First-principles data

| Compound | Symmetry | Method | E$_{form}$ [eV atom⁻¹] |
|---|---|---|---|
| orthorhombic BaBiCuSe$_3$ | Cmcm | PBEsol | -0.90 |